Simulation summary

Ba5ZnIn2, slab cut parallel to the (010) plane, film thickness ~7 Å, plane indexed on the ordered lattice | DFT-LDA | density of states within about 0.2 eV of the Fermi energy 0.860 states/eV per atom
TaAu4 [C2/m], Ti substituting for Ta, 1 in 6 | DFT (PBEsol) | density of states within about 0.4 eV of the Fermi energy 0.680 states/eV per atom